Computed values

At the DFT-r2SCAN level, Sc2Zr2Mn3Fe3Ru2 [#187] shows a magnetic moment per atom of 0.74 Bohr magnetons per atom.
According to DD-RSH-CAM with spin-orbit coupling, magnesium palladium oxide (Mg2PdO4) [#74] has a computed difference between the lowest direct and fundamental band gaps (E_dir − E_g) in DD-RSH-CAM of 0.00 eV.
At the DFT-r2SCAN level, half-Heusler FeNiSb shows a max. atomic moment of 3.30 μ_B, a μ_0M_s of 0.00 T, an abs((N_↑ − N_↓)/(N_↑ + N_↓)) at E_F of 0.00 % and an energy change from FM to the most stable non-FM ordering of -109 meV per magnetic atom. Experimentally, FeNiSb (F-43m) has a saturation moment per atom of 0.787 μB (C1_b half-Heusler).
According to DFT-r2SCAN, intermetallic KTa14Nb8Bi4 [#123] has a formation enthalpy of -0.05 eV atom⁻¹.
At the DFT-HSE06 level, LaC6N9 [#63] shows a computed band gap of 5.02 eV.
At the DFT-r2SCAN level, the (110) surface of AlSbO4 [I41md] shows a specific surface energy of 1.49 J m-2.
According to DFT-r2SCAN, the (100) surface of Li6Cu4Be5Sn4SiS20 [I-4] has a specific surface energy of 0.70 J m-2.
According to r2SCANh, lithium praseodymium molybdenum oxide (LiPrMo2O8) [#13] has a V/N of 12.8 Å³ per atom.
According to r2SCAN+U+rVV10, gallium vanadium oxide (GaV3O8) [#8] (remark: the magnetic order is undecided) has a max. atomic moment of 0.86 μ_B, a μ_0M_s of 0.17 T and an energy change from FM to the most stable non-FM ordering of 1 meV per magnetic atom.
At the RPBE level, the (100) surface of pyrite-type RhSe2 [Pa-3] (slab: large) shows a RPBE adsorption energy of O of 2.05 eV, an OOH adsorption energy (RPBE) of 3.93 eV and an E_ads(O) − E_ads(OOH) (RPBE) of -1.87 eV.
According to DFT-HSE06, lutetium magnesium oxide (Lu2Mg3O6) [#160] has a computed band gap of 3.93 eV.
At the HSE06 with spin-orbit coupling level, zinc beryllium telluride (Zn3BeTe4) [#63] shows a computed band gap of 2.07 eV.
According to DFT-r2SCAN, ordered Ba0.25Sr0.75O [#221] has a V/N of 18.3 Å³ per atom.
According to DFT-r2SCAN, intermetallic Au3Al8 [#65] has a formation enthalpy of -0.32 eV atom⁻¹.
According to vdW-DF3-opt2, CaSb2Br2 [#166] has a V/N of 33.8 Å³ per atom.
According to r2SCAN+rVV10, Sc3CNCl2 [#160] has a magnetic moment per atom of 0.00 Bohr magnetons per atom.
According to BEEF-vdW, on RPBE's structures, the (100) facet of palladium boride (Pd2B) [#205] has an energy of adsorption E_ad of hydrogen at the BEEF-vdW level of -0.17 eV, an energy of adsorption E_ad of sulfur at the BEEF-vdW level of -1.32 eV and a BEEF-vdW adsorption energy of H relative to that of S of 1.15 eV.
At the DFT-r2SCAN level, the (101) facet of intermetallic Li8Ga [#139] shows a specific surface energy of 0.56 J m-2.
According to BEEF-vdW, on RPBE's structures, the (100) surface of AgMg8Cd7Te16 [Pm] has an energy of adsorption E_ad of chlorine at the BEEF-vdW level of -0.43 eV.
At the r2SCAN+rVV10 level, Ba5Sb4Te3 [#12] shows a bulk modulus K of 31 GPa.
At the DFT-r2SCAN level, B2 LaMg [#221] shows a magnetic moment per atom of 0.00 Bohr magnetons per atom.
At the r2SCAN+rVV10 level, magnesium tin selenide (MgSn4Se5) [#166] shows a V/N of 25.7 Å³ per atom.
According to DFT-r2SCAN, cesium lutetium hafnium oxide (CsLuHf2O6) [#25] has a formation enthalpy of -3.39 eV atom⁻¹.
At the DFT-r2SCAN level, the (100) surface of Ti2Ru4AlSi [P4/mmm] shows a specific surface energy of 2.58 J m-2.